Compound; Space group; Functional; Remark; Enthalpy of mixing ΔH_mix from the C2/m end members Al4GeO8 and Sc4GeO8 [meV/atom]
ScAl3GeO8; Cm; MACE-MPA-0+D3(BJ) (machine-learned potential); doubtful: the cell and its end members may not have kept one structure; 8.451
Sc3AlGeO8; Cm; MACE-MPA-0+D3(BJ) (machine-learned potential); doubtful: the cell and its end members may not have kept one structure; 48.31